DFT results

Within transition-state theory on r2SCAN+rVV10, the reaction Hf(OtBu)4 → C16H35HfO4* + H* (by C-H scission; Hf(OtBu)4 = tetrakis(tert-butoxo)hafnium) at a full inhibitor layer of acetic acid (bound by AcOH → C2H3O2* + ½ H2; 6.7 per nm²), less one molecule per cell, on bare Cu(111) (1.48 nm² cell, gas at 10 Pa) (remark: not checked against measurements; the inhibitors move aside, over an unknown barrier; with estimated vibrations) is found to have an Arrhenius activation energy of the surface reaction starting from the adsorbed state at 250 °C of 1.72 eV, a log10 of the prefactor of the reaction from the adsorbed state in s⁻¹ at 250 °C of 11.6, a lg(k/s⁻¹) for the reaction starting from the adsorbed state, 250 °C of -5.0, a decadic logarithm of the reverse reaction rate constant, k in s⁻¹, at 250 °C of 7.6 and a decadic logarithm of the reaction probability per incident molecule at 250 °C of -18.9.
The complex formed by a Si substitutional on Ga and a Zn-on-Ga antisite in indium gallium zinc oxide [P2/m] (cation-ordered structure, lowest-energy configuration for each charge state) was studied in DD-r2SCAN (remark: not checked against measurements), where its relaxation volume ΔV_rel of the 0 charge state equals 0.2 Å^3, its formation energy sensitivity to equibiaxial tensile strain in the (001) plane for the defect with charge 0, ∂E_form/∂ε equals 84 meV/% and its strain derivative of the defect formation energy under uniaxial tension along [100], charge state 0 equals 34 meV/%.
Within optB88-vdW//rev-vdW-DF2, the reaction MoH(Cp)* → MoH* + (Cp)* on Mo(321) (remark: this method puts whole depositions too far uphill) is found to have a ΔE_rxn (species adsorbed separately) of -0.32 eV.
Within B2GP-PLYP-D3(BJ)//ωB97X-D3(BJ), gaseous TiF4(CO) (name: carbonyltetrafluorotitanium) (remark: not checked against measurements; DFT may falsely share the charge between the ion's pieces) is found to have an adiabatic IP (cation fragments into a weakly bound complex) of 12.32 eV.
An O atom (bonded to 4 In; to 3 In without the defect; 3.90 Å from the defect) at an O vacancy holding one H (charge -1; as H on metal; the missing O was bonded to 2 In and 2 Ga; nearest metals In at 1.5 Å, Zn at 1.7 Å, In at 2.3 Å, Ga at 2.8 Å and Ga at 3.7 Å) in non-crystalline In–Ga–Zn oxide with [In]:[Ga]:[Zn] = 4:2:3 was studied in r2SCAN (remark: such values missed their lab check; a learned potential made the glass; metals trap two of the electrons, and in HSE06 such forms are almost never as stable as charge +1; the sign means little, as η is near 1), where its oxygen-17 quadrupolar coupling C_Q equals -2.61 MHz and its η (EFG) equals 0.98.
Within r2SCAN, copper interstitial at the 30° Shockley partial in germanium [Fd-3m] (Burgers vector 1/6⟨112⟩, line along ⟨110⟩, glide plane (111), core structure: glide set, with its core atoms paired along the line, one defect per 16.1 Å of line) (remark: this method missed its lab check in Si) is found to have an Eb to the dislocation (Eb > 0 attractive), EF at midgap, q_core = -1, q_bulk = +1 of 0.57 eV and a binding energy to the dislocation in charge state +1 (positive = attractive) of 0.42 eV.
Within optB88-vdW//rev-vdW-DF2, the decomposition of surface-bound WOBr to surface-bound WBr and oxygen adatom on W(110) (remark: this method puts whole depositions too far uphill) is found to have a ΔE_rxn (species adsorbed separately) of 0.12 eV.
LuPtSi [Pnma] (r2SCAN structure, axes b < a < c) was studied in r2SCAN + spin-orbit coupling, where its specific Sharvin conductance, (001) plane equals 0.295 ×10¹⁵ S/m², its specific Sharvin conductance, (100) plane equals 0.311 ×10¹⁵ S/m², its specific Sharvin conductance, (010) plane equals 0.592 ×10¹⁵ S/m², its specific Sharvin conductance, (110) plane equals 0.522 ×10¹⁵ S/m², its specific Sharvin conductance, (101) plane equals 0.308 ×10¹⁵ S/m² and its specific Sharvin conductance, (011) plane equals 0.539 ×10¹⁵ S/m².
the aqueous cleavage of the Si-N bond of Si(NH2)3-NH2 (a cluster model of silicon nitride) by HO2⁻ (keeping its O-O bond) (3 further explicit waters, etchant at 1 mol/L, associative path) was studied in ωB97M-V/C-PCM//B3LYP-D4 (remark: this method missed its lab check), where its ΔG of the product complex vs. separated reactants (25 °C) equals -20.8 kJ/mol.
The reaction Sc(CH3)2* + F* + Al(CH3)3(g) → Sc(CH3)3* + AlF(CH3)2(g) at a top Sc atom (originally bonded to 5 F) on ScF3(100) at its fivefold site (surface area of 1.62 nm² per cell) was studied in ωB97M-V//r2SCAN+rVV10 (remark: not checked against measurements), where its reaction energy ΔE for taking up the ligand equals 0.56 eV.
Within r2SCAN, P21/c HfO2 with 3.12% of the cations replaced by Ba and 6.25% by Nb (unstressed, disorder represented by a single Hf29Nb2BaO64 quasirandom cell) (remark: not checked against measurements) is found to have an ε∞ (mean) of 4.68.
F at the Σ = 9 (221)[1-10] symmetric tilt grain boundary in fcc Rh (solute in place of Rh, solute density per area 2.31 nm⁻²) was studied in PBEsol + Landauer transport (remark: the same calculation in r2SCAN missed its lab check on pure metals' clean boundaries; may not be converged), where its segregation-induced change in GB specific resistance equals 0.057 fΩ m², its ASR (area-specific resistance) equals 0.464 fΩ m², its mean probability of electron backscattering at the interface equals 51.0 % and its G/A (Landauer) equals 1.099 ×10¹⁵ S/m².